First-principles data

When interstitial H next to interstitial O in cubic Y2O3 [Ia-3] (charge +1, atom: Y with 7 O at 2.23 to 2.37 Å and 1 H at 2.35 Å, 2.3 Å from the defect) is calculated with DFT (r2SCAN), the Bader charge of Y (ground state) is 2.20 e and the change in the Bader charge of Y (from the perfect crystal) is 0.00 e.